Computed values

With RPBE//rev-vdW-DF2, we obtain for the reaction SiH4* → SiH3* + H* on Mo(110) precovered with 10.7 Si per nm² (1.12 nm² cell) a reverse activation barrier from the separately adsorbed products of 1.28 eV and a TS energy vs. gas-phase reactant of 0.44 eV.

Calculations on H$_2$* dissociation to 2 H* on C$_2$H$_5$/Ru(0001) at a coverage of 3.9 C$_2$H$_5$/nm² (1.02 nm² cell) with RPBE//rev-vdW-DF2 yield a reverse activation barrier from the separately adsorbed products of 0.84 eV, a TS energy vs. gas-phase reactant of 0.01 eV and a ΔE$_{TS}$ relative to the clean surface (gas-phase reference for both) of 0.26 eV.